Calculated properties

elemental silicon-I, antimony-platinum pair (Sb_Si–Pt_Si), total magnetic moment 0 μB for q = +1 and 1 μB for q = 0 by HISS + one-dimensional multiphonon theory with HSE06 coupling (remark: from an extrapolated curve; other routes probably dominate; such values missed their lab check badly, and real capture can be far faster) -> direct multiphonon capture cross-section at 300 K (electron capture at charge +1) 3.4e-22 cm², direct multiphonon capture cross-section at 300 K (hole capture at charge 0) 1.9e-19 cm²
m-zirconium oxide, lead incorporated on the zirconium sublattice, total magnetic moment 1 μB for q = -1 and 0 μB for q = -2 by HSE06 + one-dimensional multiphonon theory (remark: one charge is never the lowest (negative U); the host also self-traps holes; other routes probably dominate; depends on where the coupling is taken; such values missed their lab check badly, and real capture can be far faster) -> direct multiphonon capture cross-section at 300 K (hole capture at charge -2) 1.8e-23 cm², direct multiphonon capture cross-section at 150 K (hole capture at charge -2) 6e-24 cm², direct multiphonon capture cross-section at 450 K (hole capture at charge -2) 1.2e-22 cm², direct multiphonon capture coefficient at 300 K (hole capture at charge -2) 1.1e-16 cm³/s, activation energy of the capture cross-section near 300 K (hole capture at charge -2) 0.09 eV
B1 magnesia, missing oxygen atom, total magnetic moment 0 μB for q = +2 and 1 μB for q = +1 by HSE06 + one-dimensional multiphonon theory (remark: other routes probably dominate; such values missed their lab check badly, and real capture can be far faster) -> direct multiphonon capture cross-section at 300 K (electron capture at charge +2) 3.1e-23 cm², direct multiphonon capture cross-section at 150 K (electron capture at charge +2) 1.1e-23 cm², direct multiphonon capture cross-section at 450 K (electron capture at charge +2) 2.9e-22 cm², direct multiphonon capture coefficient at 300 K (electron capture at charge +2) 6.1e-16 cm³/s, activation energy of the capture cross-section near 300 K (electron capture at charge +2) 0.10 eV, direct multiphonon capture cross-section at 300 K (hole capture at charge +1) 1.8e-24 cm²
monoclinic hafnium dioxide (No. 14), tantalum-nitrogen pair (Ta_Hf–N_O), at the O site with 3 Hf neighbors (average distance 2.08 Å), spin moment 1 μB in the +3 charge state and 0 μB in the +2 charge state, with the +2 charge state in a metastable structure by HSE06 + one-dimensional multiphonon theory (remark: one charge is never the lowest (negative U); the pair isn't bound at some charges; the host also self-traps holes; the repulsion is overstated; such values missed their lab check badly, and real capture can be far faster) -> direct multiphonon capture cross-section at 300 K (hole capture at charge +2) 2.9e-20 cm², direct multiphonon capture cross-section at 150 K (hole capture at charge +2) 5.7e-22 cm², direct multiphonon capture cross-section at 450 K (hole capture at charge +2) 1.9e-19 cm², direct multiphonon capture coefficient at 300 K (hole capture at charge +2) 1.9e-13 cm³/s, activation energy of the capture cross-section near 300 K (hole capture at charge +2) 0.13 eV
4H-SiC (P63mc), Sc on Si's site next to a vacancy of C, on the hexagonal site of C and the quasi-cubic site of Si, net spin 0 μB at charge -1 and 1 μB at charge -2 by HISS + one-dimensional multiphonon theory with HSE06 coupling (remark: the spin is unsure; a lower electronic state was found; such values missed their lab check badly, and real capture can be far faster) -> direct multiphonon capture cross-section at 300 K (electron capture at charge -1) 4e-18 cm²
α-quartz silicon dioxide (No. 154), vacancy-fluorine pair (v_O–F_O), N↑ − N↓ equivalent to 1 μB at q = 0 and 0 μB at q = -1, higher-lying local minimum at q = 0 by DD-r2SCAN + one-dimensional multiphonon theory with HSE06 coupling (remark: it has rearranged away from the named sites; one vibration describes it poorly; such values missed their lab check badly, and real capture can be far faster) -> direct multiphonon capture cross-section at 300 K (electron capture at charge 0) 9.2e-15 cm²
wurtzite GaN (P63mc), S on N's site next to interstitial H, net spin 0 μB at charge +2 and 1 μB at charge +1 by HISS + one-dimensional multiphonon theory with HSE06 coupling (remark: one charge is never the lowest (negative U); the pair isn't bound at some charges; from an extrapolated curve; near or past the s-wave limit, so it only shows fast capture; such values missed their lab check badly, and real capture can be far faster) -> direct multiphonon capture cross-section at 300 K (electron capture at charge +2) 1.9e-12 cm²
rutile SnO2 (P42/mnm), Bi on Sn's site, net spin 1 μB at charge 0 and 0 μB at charge -1 by DD-r2SCAN + one-dimensional multiphonon theory with HSE06 coupling (remark: from an extrapolated curve; near or past the s-wave limit, so it only shows fast capture; such values missed their lab check badly, and real capture can be far faster) -> direct multiphonon capture cross-section at 300 K (electron capture at charge 0) 1.9e-13 cm²
beta-Si3N4 (P63/m), Al on Si's site next to C on Si's site, net spin 1 μB at charge -2 and 0 μB at charge -3 by DD-r2SCAN + one-dimensional multiphonon theory with HSE06 coupling (remark: the pair isn't bound at some charges; the repulsion is overstated; such values missed their lab check badly, and real capture can be far faster) -> direct multiphonon capture cross-section at 300 K (electron capture at charge -2) 1.8e-19 cm²
beta-gallia, selenium incorporated on the oxygen sublattice, O sublattice position coordinated by 3 Ga atoms, mean separation 1.91 Å, total spin magnetization 1 μB (charge state +1), 0 μB (charge state 0) by HSE06 + one-dimensional multiphonon theory (remark: one charge is never the lowest (negative U); the host also self-traps holes; from an extrapolated curve; such values missed their lab check badly, and real capture can be far faster) -> direct multiphonon capture cross-section at 300 K (hole capture at charge 0) 9.2e-16 cm², direct multiphonon capture cross-section at 150 K (hole capture at charge 0) 8.2e-16 cm², direct multiphonon capture cross-section at 450 K (hole capture at charge 0) 1.1e-15 cm², direct multiphonon capture coefficient at 300 K (hole capture at charge 0) 5.5e-09 cm³/s, activation energy of the capture cross-section near 300 K (hole capture at charge 0) 0.01 eV
hexagonal lanthanum(III) oxide, chromium incorporated on the lanthanum sublattice, total magnetic moment 5 μB for q = -2 and 4 μB for q = -3 by HSE06 + one-dimensional multiphonon theory (remark: one charge is never the lowest (negative U); the spin is unsure; it has rearranged away from the named sites; such values missed their lab check badly, and real capture can be far faster) -> direct multiphonon capture cross-section at 300 K (electron capture at charge -2) 1e-17 cm², direct multiphonon capture cross-section at 150 K (electron capture at charge -2) 6.6e-19 cm², direct multiphonon capture cross-section at 450 K (electron capture at charge -2) 3.3e-17 cm², direct multiphonon capture coefficient at 300 K (electron capture at charge -2) 1.1e-10 cm³/s, activation energy of the capture cross-section near 300 K (electron capture at charge -2) 0.09 eV
rutile titania, rhenium incorporated on the titanium sublattice, N↑ − N↓ equivalent to 1 μB at q = +2 and 2 μB at q = +1, higher-lying local minimum at q = +1 by HISS + one-dimensional multiphonon theory with HSE06 coupling (remark: depends on the cell's size; other routes probably dominate; depends on where the coupling is taken; such values missed their lab check badly, and real capture can be far faster) -> direct multiphonon capture cross-section at 300 K (electron capture at charge +2) 1.1e-19 cm²
alpha-germanium, carbon-carbon pair (C_Ge–C_Ge), N↑ − N↓ equivalent to 0 μB at q = -2 and 1 μB at q = -3, higher-lying local minimum at q = -2 by r2SCAN + one-dimensional multiphonon theory with HSE06 coupling (remark: a lower electronic state was found; the pair isn't bound at some charges; such values missed their lab check badly, and real capture can be far faster) -> direct multiphonon capture cross-section at 300 K (electron capture at charge -2) 2e-17 cm²
zinc blende cadmium(II) telluride, interstitial hydrogen, total magnetic moment 1 μB for q = 0 and 0 μB for q = -1 by r2SCAN + one-dimensional multiphonon theory with HSE06 coupling (remark: one charge is never the lowest (negative U); one vibration describes it poorly; such values missed their lab check badly, and real capture can be far faster) -> direct multiphonon capture cross-section at 300 K (electron capture at charge 0) 3.6e-24 cm²
ordered Hf₀.₅Zr₀.₅O₂ (No. 7), hydrogen-fluorine pair (Hᵢ–F_O), O site, CN = 1 Hf + 2 Zr, ⟨d⟩ = 2.11 Å, M = 1 μB (q = -1) and 0 μB (q = -2) by HSE06 + one-dimensional multiphonon theory (remark: one charge is never the lowest (negative U); one vibration describes it poorly; such values missed their lab check badly, and real capture can be far faster) -> direct multiphonon capture cross-section at 300 K (electron capture at charge -1) 6.9e-24 cm², direct multiphonon capture cross-section at 450 K (electron capture at charge -1) 2.3e-21 cm², direct multiphonon capture coefficient at 300 K (electron capture at charge -1) 6e-17 cm³/s, activation energy of the capture cross-section near 300 K (electron capture at charge -1) 0.45 eV
zincite (zinc(II) oxide), ruthenium incorporated on the zinc sublattice, N↑ − N↓ equivalent to 4 μB at q = +2 and 5 μB at q = +1, higher-lying local minimum at q = +2 by HSE06 + one-dimensional multiphonon theory (remark: a lower electronic state was found; one vibration describes it poorly; other routes probably dominate; such values missed their lab check badly, and real capture can be far faster) -> direct multiphonon capture cross-section at 300 K (electron capture at charge +2) 4.5e-15 cm², direct multiphonon capture cross-section at 150 K (electron capture at charge +2) 1.3e-15 cm², direct multiphonon capture cross-section at 450 K (electron capture at charge +2) 7.5e-15 cm², direct multiphonon capture coefficient at 300 K (electron capture at charge +2) 1.1e-07 cm³/s, activation energy of the capture cross-section near 300 K (electron capture at charge +2) 0.04 eV, direct multiphonon capture cross-section at 300 K (hole capture at charge +1) 4e-23 cm²
2H-aluminium nitride, yttrium incorporated on the aluminum sublattice, total magnetic moment 1 μB for q = +1 and 0 μB for q = 0 by HISS + one-dimensional multiphonon theory with HSE06 coupling (remark: such values missed their lab check badly, and real capture can be far faster) -> direct multiphonon capture cross-section at 300 K (hole capture at charge 0) 3.5e-16 cm²
cubic indium sesquioxide, technetium incorporated on the indium sublattice, In sublattice position coordinated by 6 O atoms, mean separation 2.19 Å, total spin magnetization 1 μB (charge state +3), 2 μB (charge state +2) by DD-r2SCAN + one-dimensional multiphonon theory with HSE06 coupling (remark: from an extrapolated curve; other routes probably dominate; depends on where the coupling is taken; such values missed their lab check badly, and real capture can be far faster) -> direct multiphonon capture cross-section at 300 K (electron capture at charge +3) 4.8e-20 cm²
cubic Y2O3 (Ia-3), Cu on Y's site, on the Y site with 6 O neighbours at a mean 2.28 Å, net spin 1 μB at charge +1 and 2 μB at charge 0, in a metastable form at charge +1 by r2SCAN + one-dimensional multiphonon theory with HSE06 coupling (remark: may be a broken-symmetry spin state; the host also self-traps holes; from an extrapolated curve; such values missed their lab check badly, and real capture can be far faster) -> direct multiphonon capture cross-section at 300 K (hole capture at charge 0) 6.1e-17 cm²
zinc blende gallium(III) arsenide, vacancy-arsenic pair (v_Ga–As_Ga), total magnetic moment 1 μB for q = 0 and 0 μB for q = -1 by HSE06 + one-dimensional multiphonon theory (remark: from an extrapolated curve; near or past the s-wave limit, so it only shows fast capture; such values missed their lab check badly, and real capture can be far faster) -> direct multiphonon capture cross-section at 300 K (hole capture at charge -1) 7e-14 cm², direct multiphonon capture cross-section at 150 K (hole capture at charge -1) 2.7e-14 cm², direct multiphonon capture cross-section at 450 K (hole capture at charge -1) 1e-13 cm², direct multiphonon capture coefficient at 300 K (hole capture at charge -1) 1.1e-06 cm³/s, activation energy of the capture cross-section near 300 K (hole capture at charge -1) 0.03 eV
argutite (germanium oxide), nitrogen incorporated on the oxygen sublattice, N↑ − N↓ equivalent to 1 μB at q = +4 and 0 μB at q = +3, higher-lying local minimum at q = +3 by HSE06 + one-dimensional multiphonon theory (remark: it has rearranged away from the named sites; the same atoms are lower as another defect; one charge is never the lowest (negative U); the repulsion is overstated; such values missed their lab check badly, and real capture can be far faster) -> direct multiphonon capture cross-section at 300 K (hole capture at charge +3) 2.5e-24 cm², direct multiphonon capture cross-section at 450 K (hole capture at charge +3) 7.9e-23 cm², direct multiphonon capture coefficient at 300 K (hole capture at charge +3) 2.6e-17 cm³/s, activation energy of the capture cross-section near 300 K (hole capture at charge +3) 0.24 eV
InGaZnO4 (P2/m), W on In's site next to a vacancy of Zn, with its cations ordered, on the In site with 6 O neighbours at a mean 2.19 Å, net spin 1 μB at charge +2 and 0 μB at charge +1 by HSE06 + one-dimensional multiphonon theory (remark: the carrier changes its orbital on the way; such values missed their lab check badly, and real capture can be far faster) -> direct multiphonon capture cross-section at 300 K (hole capture at charge +1) 8.8e-21 cm², direct multiphonon capture cross-section at 150 K (hole capture at charge +1) 2e-23 cm², direct multiphonon capture cross-section at 450 K (hole capture at charge +1) 1.2e-19 cm², direct multiphonon capture coefficient at 300 K (hole capture at charge +1) 7.1e-14 cm³/s, activation energy of the capture cross-section near 300 K (hole capture at charge +1) 0.19 eV
C (Fd-3m), Zr on C's site, net spin 1 μB at charge +1 and 0 μB at charge 0 by r2SCAN + one-dimensional multiphonon theory with HSE06 coupling (remark: such values missed their lab check badly, and real capture can be far faster) -> direct multiphonon capture cross-section at 300 K (hole capture at charge 0) 1.1e-14 cm²